DFT results

rhombohedral ordered Mg0.2Zn0.8S in R3m by SevenNet-l3i5 (machine-learned potential) → lowest ω_opt(Γ) (< 0 if imaginary) 43.64 1/cm
orthorhombic Au3Cu3Sn2 in Amm2, uniaxial strain ε = +3% along [100] by DFT-PBEsol → longest Sn–neighbour distance in the first coordination sphere 3.053 Å, mean transverse normal strain -1.488 %
hexagonal TiMoN2 in P-6m2 by DFT-PBEsol → electronic density of states near the Fermi level (within about 0.2 eV) 0.578 states/eV per atom, average v_F 2.698 10⁵ m/s
rhombohedral ordered Hg0.5Zn0.5Se0.5Te0.5 in R3m, uniaxial strain ε = -2% along [0001] by Stillinger-Weber (force field) → energy relative to the unstrained structure 2.398 meV per atom, uniaxial stress (+ tensile, − compressive) -1.341 GPa
CaMn2O4 in I41/a by DFT-PBEsol (remark: not the ground state) → enthalpy of formation -2.11 eV/atom
tetragonal BaPbAl4Te8 in P422, -1.5% isotropic strain within the (001) plane by SevenNet-l3i5 (machine-learned potential) → V/N 34.1 Å³ per atom
nickel by DFT-PBE → Debye temperature from elastic constants 486.6 K; vs measured: Debye temperature 456 K (calorimetric, low-temperature limit)
orthorhombic ordered Sn0.5Ge0.5O2 in Pmn21 by DFT-PBE → V/N 11.2 Å³ per atom